Relaxed structures from a DFT study of a free-standing (112) film of 8 cation layers cut from tetragonal (P42/nmc) HfO2; indexed on a 3.6 × 3.6 × 5.2 Å cell, with 1 NH3 taken up on each face per 36 Å² cell

They can include metastable forms, forms that only their symmetry keeps from distorting, and reference structures, such as a clean host or a free molecule. Many lattices were held, and may come from another functional. Learned potentials proposed many of the starting structures, and made any amorphous part.

A film (6 H, 16 Hf, 2 N and 32 O atoms), relaxed in r2SCAN+rVV10:
56
Lattice="5.0421 0 0 0 7.2123 0 0 0 31.8" pbc="T T F"
H 3.089 0.752 7.014
H 4.004 3.96 7.588
H 3.211 5.416 7.595
O 2.798 0.175 7.72
N 3.297 4.515 8.056
O 1.093 2.157 9.393
Hf 2.324 0.503 9.589
O 3.517 2.219 9.74
Hf 2.309 3.855 9.702
O 1.399 5.808 9.826
O 3.83 0.028 10.929
Hf 4.926 2.121 11.119
O 3.647 4.287 11.325
O 1.086 3.762 11.498
Hf 0.144 5.773 11.471
O 1.253 0.61 11.562
O 3.989 1.99 12.933
O 1.511 5.738 12.994
Hf 2.575 0.418 13.203
Hf 2.609 4.023 13.169
O 4.008 6.07 13.302
O 1.604 2.313 13.596
O 3.978 3.92 14.703
O 1.312 0.229 14.832
Hf 0.075 2.243 14.916
O 1.406 4.29 15.138
Hf 0.029 5.826 15.06
O 3.821 0.632 15.152
Hf 2.491 0.532 16.706
O 1.154 2.092 16.68
O 3.762 5.703 16.652
Hf 2.421 4.126 16.908
O 3.655 2.485 16.974
O 1.216 6.139 16.977
O 0.906 4.06 18.233
O 3.551 0.355 18.453
Hf 4.933 2.337 18.602
Hf 4.963 5.948 18.602
O 0.976 0.613 18.821
O 3.566 4.321 18.851
O 1.324 5.751 20.224
Hf 2.371 0.569 20.306
O 1.41 2.574 20.296
O 3.898 2.087 20.475
Hf 2.635 4.194 20.667
O 3.813 6.332 20.742
O 1.173 0.537 21.972
O 4.042 4.169 22.049
Hf 0.192 2.485 22.084
Hf 0.215 5.84 22.152
O 1.423 4.17 22.384
O 4.175 1.755 23.534
H 4.12 0.828 23.845
N 4.715 6.265 24.1
H 4.124 5.608 24.6
H 0.245 6.746 24.786
